An O atom (neighbours Ga at 1.84 Å (which has 4 O), Ga at 1.92 Å (4 O), In at 2.24 Å (5 O), In at 2.46 Å (6 O); 3.13 Å from the defect) at an O vacancy (charge +2; the missing O was bonded to 1 In, 1 Ga and 1 Zn; nearest metals Zn at 1.7 Å, In at 2.1 Å, Ga at 2.9 Å, Zn at 3.2 Å and Zn at 3.5 Å) in a-InGaZnO4 obtained at a quenching rate of 270 K ps⁻¹ was studied in LAK with a full core hole on r²SCAN geometries (remark: such values missed their lab check; a learned potential made the glass; includes a lasting rearrangement of the glass), where its defect-induced shift of the same atom's O K-edge onset equals -0.11 eV and its shift of the intensity-weighted mean energy of the O K-edge absorption vs. the same atom with the defect absent equals 0.14 eV.